Simulation summary

Within DFT (r2SCAN), MnFeP2 (space group Pmc21) is found to have a V_avg (vs. Li, lower cutoff 0.05 V) of 0.73 V, a capacity for lithium uptake on discharge to 0.05 V of 931 mAh/g and a volume change on Li uptake down to 0.05 V of 204 %.
Fe3NiP2 (space group Pmc21) was studied in DFT (r2SCAN), where its V_avg (vs. Li, lower cutoff 0.05 V) equals 0.73 V, its capacity for lithium uptake on discharge to 0.05 V equals 558 mAh/g and its volume change on Li uptake down to 0.05 V equals 148 %.